Compound, Space group, Theory, Volume [Å³/atom]
YIrH6, R-3m, r2SCAN, 8